DFT results

compound & space group & system & method & remark & result \\
\hline
TaTiSi4 & Amm2, orthorhombic & Ge substitutional on Si (GeSi) (site 4 of 4), Ge doping level: 5% & r2SCAN meta-GGA & - & DOS within ~0.4 eV of E_F 0.393 states/eV per atom \\
Cd2GeSiO6 & R3 & - & DFT-LDA & - & theoretical E_gap 1.91 eV \\
Cd3Ag2Hg10Te15 & P1 & far pair & MACE-MPA-0 (machine-learned potential) & doubtful & defect pairing energy (negative when pairing is favourable) 0.184 eV \\
Si4C2SnGe & Pm, monoclinic & - & MACE-MPA-0 (machine-learned potential) & - & formation enthalpy 0.33 eV/atom \\
gold sesquioxide & Fdd2, orthorhombic & N substitutional on O (NO) (2-fold site), N doping level: 16.7% & DFT-LDA & - & net spin magnetisation per cell 1 μ_B; largest single-site spin moment (m_max) 0.325 μ_B \\
MoTiN & I-4m2, tetragonal & - & PET-MAD-S 1.6 (machine-learned potential) & - & stiffness matrix element C44 100.0 GPa \\
(001) Ti2CN surface & Pmmn, orthorhombic & 12.0 Å slab & DFT (PBEsol) & - & mean NN distance 2.075 Å; film thickness (nucleus to nucleus) 10.52 Å; smallest interatomic separation 1.998 Å \\
Pd6SiGe2 & P-6 & - & PW91 & doubtful: it includes the strain energy of another functional's geometry & mixing energy relative to Pd2Ge and Pd2Si in the P-62m structure 5.317 meV atom⁻¹ \\
Sn3HfS8 & P-3m1, trigonal & nanosheet, number of layers: 2 & rVV10 & - & cleaving energy 0.37 J m-2 \\
RuZrO4 & Cmmm, orthorhombic & neutral Ru vacancy (VRu), vs. pure elements, 24 atoms/cell & r2SCAN meta-GGA & doubtful: it includes the strain energy of another functional's geometry & energy of formation 5.51 eV \\
AlGaPAs & R3m, rhombohedral & Si substitutional on Ga (SiGa), sublattice concentration 1/7 & r2SCAN meta-GGA & doubtful & net spin magnetisation per cell 0.286 μ_B; largest single-site spin moment (m_max) 0.010 μ_B \\
orthorhombic CsPbBr3 & Pnma & (010) surface, 6.8 Å film & SevenNet-0 (machine-learned potential) & - & γ_surf 0.14 J m-2 \\